Crystal & Symmetry & System & lab value & Functional & Result \\
\hline
B2BaO8Si2 & P-3c1, no. 165 & - & - & DFT-PBEsol & net moment 0.00 μB/atom \\
Cd2ZnTe3 (cadmium zinc telluride) & Cmc2_1, no. 36 & - & - & r2SCAN+rVV10 & net moment 0.00 μB/atom \\
BF3Hg2O & P2_1/m, no. 11 & - & - & r2SCAN+rVV10 & volume 15.9 Å³/atom \\
LiBiTe2 (lithium bismuth telluride) & R-3m, no. 166 & - & - & DFT (r2SCAN) & density-of-states mass of the electrons 0.442 mₑ; electron mass in the lightest direction 0.19 mₑ; electron mass in the heaviest direction 0.58 mₑ; electrons' distance to the next band at their edge 0.47 eV; density-of-states mass of the holes 2.259 mₑ; hole mass in the lightest direction 0.569 mₑ \\
Be2(BO3)(OH)·H2O & P1, no. 1 & - & - & r2SCAN+rVV10 & volume 8.1 Å³/atom \\
Th3Co2IrBe3 intermetallic & P-62m, no. 189 & - & - & DFT (r2SCAN) & energy of formation -0.27 eV/atom \\
Be2AlB2 (beryllium aluminum boride) & I4/mmm, no. 139 & - & - & DFT (r2SCAN) & share of sunlight that a flat surface absorbs 31 %; plasmonic quality −ε1/ε2 at 555 nm 0.00; reflectance at 555 nm 42 %; transmittance of daylight through a film 10 nm thick 41 %; contrast of the reflectance between polarisations at 555 nm 20 points; ratio of the second-greatest to the greatest of the three principal plasma energies 1 \\
GaHRaSi & P3m1, no. 156 & - & - & hybrid DFT (HSE06) & calculated band gap 1.08 eV \\
InVO4 (indium vanadium oxide) & Cmm2, no. 35 & no spin & InVO4 (phase not stated): density = 4.61 g/cm³ (crystalline phase) & r2SCAN+rVV10 & density 5.45 g/cm³; cohesive energy 5.42 eV/atom \\
BeC4N4Se4Zn & I-4, no. 82 & - & - & a fit to the RPA's screening (on r2SCAN's bands) & inverse range of the screening 1.20 Å⁻¹ \\
LiInBr2 (lithium indium bromide) & I-42d, no. 122 & - & - & hybrid DFT (HSE06) & calculated band gap 3.21 eV \\
TcP (technetium phosphide) & Pnma, no. 62 & - & - & linear response in PBEsol & electron-phonon coupling λ 0.54 \\